Calculated properties

optB86b-vdW on r2SCAN geometries gives lanthanum diffusing by the vacancy mechanism in Ti (#194) (replacing titanium, with a titanium-site vacancy as its partner) (remark: the same calculation in r2SCAN missed its lab check on differences between solutes) a diffusion activation energy at the equilibrium vacancy concentration of 2.26 eV and an activation energy of diffusion at a fixed vacancy concentration of 0.08 eV. DFT (r2SCAN) gives Ge migration by the vacancy mechanism in Ti2CN (I41/amd) (an ordered alloy, on Ti's site, paired with a vacancy of Ti) (remark: this method missed its lab check; diffusion in real samples may be far faster) an equilibrium-vacancy diffusion activation energy with μ_Ti set to bulk Ti of 9.26 eV. RPBE on r2SCAN geometries gives zinc diffusing by the vacancy mechanism in W (#223) (replacing tungsten, with a tungsten-site vacancy as its partner) (remark: the same calculation in r2SCAN missed its lab check on differences between solutes) a diffusion activation energy at the equilibrium vacancy concentration of 6.10 eV and an activation energy of diffusion at a fixed vacancy concentration of 2.64 eV. optB86b-vdW on r2SCAN geometries gives molybdenum diffusing by the vacancy mechanism in IrSi (#62) (Ir sublattice, paired with V_Ir, lattice parameters b < a < c, rich limits at the elemental references or the onset of spontaneous vacancy formation, other compounds not considered) (remark: the same calculation in r2SCAN missed its lab check; an upper bound; diffusion in real samples may be far faster) an activation energy of diffusion with equilibrium vacancies, Ir-rich of 4.24 eV and an activation energy of diffusion with equilibrium vacancies, Si-rich of 2.95 eV. PBEsol on r2SCAN geometries gives aluminum vacancy diffusion in AuAl2 (#225) (self-diffusion, μ limits set by elemental reference phases or by vacancy formation energy reaching zero, no competing compounds included) (remark: the same calculation in r2SCAN missed its lab check; diffusion in real samples may be far faster) an activation energy of diffusion with equilibrium vacancies, Au-rich of 2.19 eV and an activation energy of diffusion with equilibrium vacancies, Al-rich of 2.87 eV. RPBE on r2SCAN geometries predicts that hafnium diffusing by the vacancy mechanism in Pd2Si (#189) (Pd sublattice, paired with V_Pd, rich limits at the elemental references or the onset of spontaneous vacancy formation, other compounds not considered) (remark: the same calculation in r2SCAN missed its lab check; the whole cell distorts, so it may depend on the cell's size; diffusion in real samples may be far faster) has an activation energy of diffusion with equilibrium vacancies, Pd-rich of 2.60 eV and an activation energy of diffusion with equilibrium vacancies, Si-rich of 1.61 eV. optB86b-vdW on r2SCAN geometries gives cadmium diffusing by the vacancy mechanism in ScAl (#221) (Al sublattice, paired with V_Al, rich limits at the elemental references or the onset of spontaneous vacancy formation, other compounds not considered) (remark: the same calculation in r2SCAN missed its lab check; the whole cell distorts, so it may depend on the cell's size; an upper bound; diffusion in real samples may be far faster) an activation energy of diffusion with equilibrium vacancies, Sc-rich of 3.00 eV and an activation energy of diffusion with equilibrium vacancies, Al-rich of 3.95 eV. PBEsol on r2SCAN geometries gives yttrium diffusing by the vacancy mechanism in Ti5Si3 (#193) (Ti sublattice, paired with V_Ti, rich limits at the elemental references or the onset of spontaneous vacancy formation, other compounds not considered) (remark: the same calculation in r2SCAN missed its lab check; an upper bound; diffusion in real samples may be far faster) an activation energy of diffusion with equilibrium vacancies, Ti-rich of 5.74 eV and an activation energy of diffusion with equilibrium vacancies, Si-rich of 4.40 eV. optB86b-vdW on r2SCAN geometries predicts that Hf migration by the vacancy mechanism in Ta2AlC (P63/mmc) (starting from Hf on Al's site and a vacancy of Al, whose lowest pair has Hf moved to Ta's site) (remark: the same calculation in r2SCAN missed its lab check; diffusion in real samples may be far faster) has an equilibrium-vacancy diffusion activation energy with μ_Al set to bulk Al of 4.04 eV. PBEsol on r2SCAN geometries gives Cr migration by the vacancy mechanism in Hf (P63/mmc) (on Hf's site, paired with a vacancy of Hf) (remark: the same calculation in r2SCAN missed its lab check on differences between solutes) a diffusion activation energy at the equilibrium vacancy concentration of 3.18 eV and an activation energy of diffusion at a fixed vacancy concentration of 0.83 eV. RPBE on r2SCAN geometries predicts that scandium diffusing by the vacancy mechanism in NiAl (#221) (Al sublattice, paired with V_Al, rich limits at the elemental references or the onset of spontaneous vacancy formation, other compounds not considered) (remark: the same calculation in r2SCAN missed its lab check; an upper bound; diffusion in real samples may be far faster) has an activation energy of diffusion with equilibrium vacancies, Ni-rich of 2.36 eV and an activation energy of diffusion with equilibrium vacancies, Al-rich of 3.40 eV. optB86b-vdW on r2SCAN geometries gives calcium diffusing by the vacancy mechanism in Ir (#225) (replacing iridium, with an iridium-site vacancy as its partner) (remark: the same calculation in r2SCAN missed its lab check on differences between solutes) a diffusion activation energy at the equilibrium vacancy concentration of 3.87 eV and an activation energy of diffusion at a fixed vacancy concentration of 2.12 eV. RPBE on r2SCAN geometries predicts that lithium diffusing by the vacancy mechanism in IrO2 (#136) (Ir sublattice, paired with V_Ir, rich limits at the elemental references or the onset of spontaneous vacancy formation, other compounds not considered) (remark: the same calculation in r2SCAN missed its lab check; a structure wasn't relaxed in its final electronic state; diffusion in real samples may be far faster) has an activation energy of diffusion with equilibrium vacancies, Ir-rich of 5.94 eV and an activation energy of diffusion with equilibrium vacancies, O-rich of 4.11 eV. PBEsol on r2SCAN geometries gives bismuth diffusing by the vacancy mechanism in WC (#187) (W sublattice, paired with V_W, rich limits at the elemental references or the onset of spontaneous vacancy formation, other compounds not considered) (remark: the same calculation in r2SCAN missed its lab check; diffusion in real samples may be far faster) an activation energy of diffusion with equilibrium vacancies, W-rich of 10.04 eV and an activation energy of diffusion with equilibrium vacancies, C-rich of 9.55 eV. optB86b-vdW on r2SCAN geometries gives rhodium diffusing by the vacancy mechanism in TiSi2 (#63) (replacing silicon, paired with a silicon vacancy, axes a < c < b, rich limits from the pure elements or spontaneous vacancy formation, competing compounds not considered) (remark: the same calculation in r2SCAN missed its lab check; diffusion in real samples may be far faster) an activation energy of diffusion with equilibrium vacancies, Ti-rich of 1.26 eV and an activation energy of diffusion with equilibrium vacancies, Si-rich of 2.11 eV. DFT (r2SCAN) gives ruthenium diffusing by the vacancy mechanism in Ni2Al3 (#164) (Ni sublattice, paired with V_Ni, rich limits at the elemental references or the onset of spontaneous vacancy formation, other compounds not considered) (remark: this method missed its lab check; the whole cell distorts, so it may depend on the cell's size; diffusion in real samples may be far faster) an activation energy of diffusion with equilibrium vacancies, Ni-rich of 4.61 eV and an activation energy of diffusion with equilibrium vacancies, Al-rich of 3.01 eV. RPBE on r2SCAN geometries predicts that gallium diffusing by the vacancy mechanism in Ru2Al3 (#139) (Al sublattice, paired with V_Al, rich limits at the elemental references or the onset of spontaneous vacancy formation, other compounds not considered) (remark: the same calculation in r2SCAN missed its lab check; an upper bound; diffusion in real samples may be far faster) has an activation energy of diffusion with equilibrium vacancies, Ru-rich of 2.53 eV and an activation energy of diffusion with equilibrium vacancies, Al-rich of 3.65 eV. optB86b-vdW on r2SCAN geometries predicts that zinc diffusing by the vacancy mechanism in MoN (#62) (Mo-site substitution plus Mo vacancy, b < c < a cell convention, element-rich limits at the elemental phases or spontaneous vacancy onset, ignoring other compounds) (remark: the same calculation in r2SCAN missed its lab check; the perfect host can distort, which makes this less sure; a structure wasn't relaxed in its final electronic state; diffusion in real samples may be far faster) has an activation energy of diffusion with equilibrium vacancies, Mo-rich of 3.98 eV and an activation energy of diffusion with equilibrium vacancies, N-rich of 2.91 eV. DFT (r2SCAN) gives gallium diffusing by the vacancy mechanism in Mo3Al (#223) (Ga_Mo + V_Mo start, lowest-energy pair with Ga on the Al site, rich limits from the elemental phases or spontaneous vacancy formation, competing phases ignored) (remark: this method missed its lab check; an upper bound; diffusion in real samples may be far faster) an activation energy of diffusion with equilibrium vacancies, Mo-rich of 5.57 eV and an activation energy of diffusion with equilibrium vacancies, Al-rich of 5.23 eV. optB86b-vdW on r2SCAN geometries gives rhodium diffusing by the vacancy mechanism in NbSi2 (#180) (Nb sublattice, paired with V_Nb, rich limits at the elemental references or the onset of spontaneous vacancy formation, other compounds not considered) (remark: the same calculation in r2SCAN missed its lab check; an upper bound; diffusion in real samples may be far faster) an activation energy of diffusion with equilibrium vacancies, Nb-rich of 8.07 eV and an activation energy of diffusion with equilibrium vacancies, Si-rich of 6.47 eV. PBEsol on r2SCAN geometries gives magnesium diffusing by the vacancy mechanism in MoC (#187) (Mo sublattice, paired with V_Mo, rich limits at the elemental references or the onset of spontaneous vacancy formation, other compounds not considered) (remark: the same calculation in r2SCAN missed its lab check; diffusion in real samples may be far faster) an activation energy of diffusion with equilibrium vacancies, Mo-rich of 8.76 eV and an activation energy of diffusion with equilibrium vacancies, C-rich of 8.31 eV. PBEsol on r2SCAN geometries predicts that beryllium diffusing by the vacancy mechanism in RuTi (#221) (Ti sublattice, paired with V_Ti, rich limits at the elemental references or the onset of spontaneous vacancy formation, other compounds not considered) (remark: the same calculation in r2SCAN missed its lab check; may not be converged with the cell's size; an upper bound; diffusion in real samples may be far faster) has an activation energy of diffusion with equilibrium vacancies, Ru-rich of 5.29 eV and an activation energy of diffusion with equilibrium vacancies, Ti-rich of 6.80 eV. RPBE on r2SCAN geometries gives silver diffusing by the vacancy mechanism in MoP (#187) (P sublattice, paired with V_P, rich limits at the elemental references or the onset of spontaneous vacancy formation, other compounds not considered) (remark: the same calculation in r2SCAN missed its lab check; diffusion in real samples may be far faster) an activation energy of diffusion with equilibrium vacancies, Mo-rich of 3.16 eV and an activation energy of diffusion with equilibrium vacancies, P-rich of 4.42 eV. PBEsol on r2SCAN geometries gives beryllium diffusing by the vacancy mechanism in Ti3SiC2 (#194) (replacing silicon, with a silicon-site vacancy as its partner) (remark: the same calculation in r2SCAN missed its lab check; diffusion in real samples may be far faster) an equilibrium-vacancy diffusion activation energy with μ_Si set to bulk Si of 3.34 eV. optB86b-vdW on r2SCAN geometries gives niobium diffusing by the vacancy mechanism in Ta2C (#164) (Ta sublattice, paired with V_Ta, rich limits at the elemental references or the onset of spontaneous vacancy formation, other compounds not considered) (remark: the same calculation in r2SCAN missed its lab check; diffusion in real samples may be far faster) an activation energy of diffusion with equilibrium vacancies, Ta-rich of 8.46 eV and an activation energy of diffusion with equilibrium vacancies, C-rich of 7.46 eV. RPBE on r2SCAN geometries predicts that copper diffusing by the vacancy mechanism in ZrSi2 (#63) (on Zr's site, paired with a Zr vacancy, axes c < a < b, rich limits from the pure elements or spontaneous vacancy formation, competing phases ignored) (remark: the same calculation in r2SCAN missed its lab check; diffusion in real samples may be far faster) has an activation energy of diffusion with equilibrium vacancies, Zr-rich of 6.19 eV and an activation energy of diffusion with equilibrium vacancies, Si-rich of 4.53 eV. DFT (r2SCAN) predicts that Na migration by the vacancy mechanism in Nb4N3 (I4/mmm) (on Nb's site, paired with a vacancy of Nb, rich limits set by the pure elements or spontaneous vacancies, ignoring other compounds) (remark: this method missed its lab check; diffusion in real samples may be far faster) has an activation energy of diffusion with equilibrium vacancies, Nb-rich of 5.25 eV and an activation energy of diffusion with equilibrium vacancies, N-rich of 3.62 eV. RPBE on r2SCAN geometries predicts that rhodium diffusing by the vacancy mechanism in RuAl (#221) (Al sublattice, paired with V_Al, rich limits at the elemental references or the onset of spontaneous vacancy formation, other compounds not considered) (remark: the same calculation in r2SCAN missed its lab check; a lower, disordered structure isn't counted; an upper bound; the vacancy wasn't relaxed in its final electronic state; diffusion in real samples may be far faster) has an activation energy of diffusion with equilibrium vacancies, Ru-rich of 4.93 eV and an activation energy of diffusion with equilibrium vacancies, Al-rich of 6.19 eV. optB86b-vdW on r2SCAN geometries gives zinc diffusing by the vacancy mechanism in Ti2AlN (#194) (replacing aluminum, with an aluminum-site vacancy as its partner) (remark: the same calculation in r2SCAN missed its lab check; diffusion in real samples may be far faster) an equilibrium-vacancy diffusion activation energy with μ_Al set to bulk Al of 3.87 eV. DFT (r2SCAN) predicts that indium diffusing by the vacancy mechanism in VN (#187) (initial In substitution on the N sublattice with an N vacancy, most stable pair places In on a V site, chemical-potential bounds set by the pure elements or zero vacancy formation energy, no other compounds considered) (remark: this method missed its lab check; a structure wasn't relaxed in its final electronic state; an upper bound; diffusion in real samples may be far faster) has an activation energy of diffusion with equilibrium vacancies, V-rich of 3.83 eV and an activation energy of diffusion with equilibrium vacancies, N-rich of 6.54 eV. optB86b-vdW on r2SCAN geometries predicts that sodium diffusing by the vacancy mechanism in ZrC (#225) (Zr sublattice, paired with V_Zr, rich limits at the elemental references or the onset of spontaneous vacancy formation, other compounds not considered) (remark: the same calculation in r2SCAN missed its lab check; diffusion in real samples may be far faster) has an activation energy of diffusion with equilibrium vacancies, Zr-rich of 10.28 eV and an activation energy of diffusion with equilibrium vacancies, C-rich of 9.09 eV. RPBE on r2SCAN geometries gives scandium diffusing by the vacancy mechanism in PtAl2 (#225) (Al sublattice, paired with V_Al, rich limits at the elemental references or the onset of spontaneous vacancy formation, other compounds not considered) (remark: the same calculation in r2SCAN missed its lab check; diffusion in real samples may be far faster) an activation energy of diffusion with equilibrium vacancies, Pt-rich of 1.52 eV and an activation energy of diffusion with equilibrium vacancies, Al-rich of 2.84 eV.